formula & symmetry & system & theory & remark & result \\
\hline
added Ru atom in a-SiCN:H (H content 21 at.%) & - & total charge +4, EF halfway between the band edges, sample mean over cells with the metal at each cell's lowest-energy site & PBEsol on r2SCAN geometries & not checked against measurements; the glass is a bond-switching model; the guest binds to a flaw of the glass in some cells; the glass settled further in some cells; charge or spin leaves the guest in some cells; an electronic state is unsure; this method may prefer other sites & insertion energy relative to bulk Ru 7.90 eV; solution energy relative to a free ruthenium atom 0.14 eV \\
Ti2N & P4_2/mnm & Li_Ti defect & optB86b-vdW on r2SCAN geometries & not checked against measurements & Li impurity formation energy, referenced to bulk Li and bulk Ti 2.03 eV \\
AlIr & Pm-3m & one P atom captured by the Al monovacancy, P adjacent to 8 Ir and 6 Al, including the cost of creating the Al vacancy, relative to gas-phase P2 and pure aluminum & r2SCAN+rVV10 on rescaled r2SCAN geometries & not checked against measurements; the real crystal is probably full of vacancies, unlike this ideal one & solution energy without ZPE correction 2.80 eV; energy of dissolution (r2SCAN ZPVE included) 2.80 eV \\
Na interstitial in a-In2O3 & - & total charge +1, EF halfway between the band edges, sample mean over cells with the metal at each cell's lowest-energy site & DFT-r2SCAN & not checked against measurements; a learned potential made the glass & insertion energy relative to bulk Na -2.43 eV; solution energy relative to a free sodium atom -3.50 eV \\
one Mo interstitial in carbon-doped oxide (SiCOH) with a methyl-to-Si ratio of 1/3 & - & net charge 0, mean of per-cell minimum-energy sites & r2SCAN+rVV10 on r2SCAN geometries & not checked against measurements; the glass is a bond-switching model & insertion energy relative to bulk Mo 4.85 eV; solution energy relative to a free molybdenum atom -1.13 eV \\
Mg interstitial in a-MgSiO3 & - & total charge +2, EF halfway between the band edges, sample mean over cells with the metal at each cell's lowest-energy site & DFT-r2SCAN & not checked against measurements; a learned potential made the glass; the glass settled further in some cells & insertion energy relative to bulk Mg -2.31 eV; solution energy relative to a free magnesium atom -4.02 eV \\
HfB2 & P6/mmm & Cu on B's site, rich limits set by the pure elements or spontaneous vacancies, ignoring other compounds & PBEsol on r2SCAN geometries & not checked against measurements; may not be converged with the cell's size & dissolution energy of Cu from bulk Cu (Hf-rich) 0.89 eV; dissolution energy of Cu from bulk Cu (B-rich) 2.51 eV \\
an extra Pt atom in amorphous TaN & - & relaxed from the largest voids, mean over sites & RPBE on r2SCAN geometries & not checked against measurements; a learned potential made the glass & insertion energy relative to bulk Pt 0.65 eV \\
Al2Au & Fm-3m & one H atom captured by the Al monovacancy, H adjacent to 1 Au and 1 Al, including the cost of creating the Al vacancy, relative to gas-phase H2 and pure aluminum & RPBE on rescaled r2SCAN geometries & not checked against measurements & solution energy without ZPE correction 1.99 eV; energy of dissolution (r2SCAN ZPVE included) 2.02 eV \\
AlCo & Pm-3m & one C atom captured by the Co monovacancy, vacancy creation plus C insertion beside 1 Co and 4 Al, CH4 dissociating to supply C and give off H2, removed Co at the pure element's chemical potential & PBEsol on rescaled r2SCAN geometries & not checked against measurements; run without spin, though r2SCAN would give the crystal moments & solution energy without ZPE correction 5.54 eV; energy of dissolution (r2SCAN ZPVE included) 4.98 eV \\
cubic TaC (tantalum carbide) & Fm$\bar{3}$m, #225 & manganese replacing carbon & PBEsol on r2SCAN geometries & not checked against measurements & E_sol(Mn), μ_Mn = E_bulk(Mn), μC = E(diamond) 4.86 eV \\
hydrogenated amorphous carbon (a-C:H) with 36% H (modelled as C96H54) & - & one Ar atom, at one cell's lowest site, centred 2.4 Å from the nearest atom of the undisturbed glass, closest contact Ar to H 2.55 Å & r2SCAN on r2SCAN+rVV10 geometries & not checked against measurements; the glass is a bond-switching model & solution energy (relative to the free gas, negative if bound) 0.21 eV \\
phosphosilicate glass with one P to eight Si (modelled as Si32P4O74) & - & one NH3 molecule, at one cell's lowest site, centred 2.41 Å from the nearest atom of the undisturbed glass, closest contact H to O 1.80 Å & PBE0-D3(BJ) on r2SCAN+rVV10 geometries & not checked against measurements; the glass is a bond-switching model & solution energy (relative to the free gas, negative if bound) -0.68 eV \\
Al2Cu & I4/mcm & I_i defect, lowest-energy site, I referenced to gas-phase I2 & r2SCAN+rVV10 on rescaled r2SCAN geometries & not checked against measurements; the small cell strains the interstitial, raising its energy & solution energy without ZPE correction 4.43 eV; energy of dissolution (r2SCAN ZPVE included) 4.45 eV \\
ZrB2 & P6/mmm & Cu on B's site & optB86b-vdW on r2SCAN geometries & not checked against measurements; may not be converged with the cell's size & Cu impurity formation energy, referenced to bulk Cu and bulk B 2.51 eV \\
interstitial Sr in a-SiN:H with 20 at.% H & - & net charge 0, mean of per-cell minimum-energy sites & DFT-r2SCAN & not checked against measurements; the glass is a bond-switching model; the guest binds to a flaw of the glass in some cells & insertion energy relative to bulk Sr -2.51 eV; solution energy relative to a free strontium atom -4.34 eV \\
an extra Cu atom in organosilicate glass (SiCOH) with one methyl group to three Si & - & charge 0, mean over cells' lowest sites & PBEsol on r2SCAN geometries & not checked against measurements; the glass is a bond-switching model & insertion energy relative to bulk Cu 3.68 eV; solution energy relative to a free copper atom -0.40 eV \\
Ag interstitial in a-Cu50Ta50 & - & seeded in the largest open-volume sites and relaxed, site-averaged & PBEsol on r2SCAN geometries & not checked against measurements; a learned potential made the glass & insertion energy relative to bulk Ag 1.00 eV; solution energy at the transition state of the lowest-barrier hop (bulk Ag reference) 2.27 eV \\
ZrN & Fm-3m & H trapped at a vacancy of N, H next to 6 Zr, including the vacancy's formation, H taken from H2 gas, removed N referred to the pure element & DFT-r2SCAN & not checked against measurements & solution energy without ZPE correction 2.92 eV; heat of solution with zero-point correction 2.93 eV \\
a-SiN:H with 20 at.% H (Si44N62H26 model) & - & one Ne atom, min.-energy site, 1 cell, d(center–nearest atom) = 2.65 Å in pristine glass, min. contact d(Ne···H) = 2.65 Å & r2SCAN+rVV10 & not checked against measurements; the glass is a bond-switching model & solution energy (relative to the free gas, negative if bound) -0.16 eV; change in zero-point energy on dissolution 0.01 eV \\
WN & Pm-3m & Al_i defect & optB86b-vdW on r2SCAN geometries & not checked against measurements & E_sol(Al) vs. bulk Al -1.65 eV \\
amorphous HfO2 network & - & one He atom, min.-energy site, 1 cell, d(center–nearest atom) = 2.14 Å in pristine glass, min. contact d(He···O) = 2.25 Å & rev-vdW-DF2 on r2SCAN+rVV10 geometries & not checked against measurements; a learned potential made the glass & solution energy (relative to the free gas, negative if bound) 0.46 eV \\
amorphous AlN & - & one N2 molecule, at one cell's lowest site, centred 2.11 Å from the nearest atom of the undisturbed glass, closest contact N to Al 1.90 Å & r2SCAN+rVV10 & not checked against measurements; a learned potential made the glass; for the intact gas, which may also react with the glass; the gas is partly an ion, which semilocal DFT favours & solution energy (relative to the free gas, negative if bound) 2.52 eV; change in zero-point energy on dissolution 0.08 eV \\
Ru interstitial in a-Ta2N & - & seeded in the largest open-volume sites and relaxed, site-averaged & PBEsol on r2SCAN geometries & not checked against measurements; a learned potential made the glass; the glass settled further at some sites & insertion energy relative to bulk Ru 0.05 eV \\